At the r2SCAN+D3(BJ)-ATM level, SnSi5N8 in Pm shows an orientationally averaged electronic relative permittivity εr,∞ of 4.290 and a directionally averaged long-wavelength refractive index of 2.071. According to DFT-LDA, InPOTeSe2 in No. 1 has an orientationally averaged electronic relative permittivity εr,∞ of 7.176 and a directionally averaged long-wavelength refractive index of 2.679. At the r²SCAN level, LiGaI4 in I-4 shows an orientationally averaged electronic relative permittivity εr,∞ of 3.472, a directionally averaged long-wavelength refractive index of 1.863 and an extraordinary minus ordinary refractive index of 0.042. According to r2SCAN+D3(BJ), GaAlCuS3Br in No. 8 (shear strain of +3% between the [001] and [010] directions) has an orientationally averaged electronic relative permittivity εr,∞ of 5.376 and a directionally averaged long-wavelength refractive index of 2.319.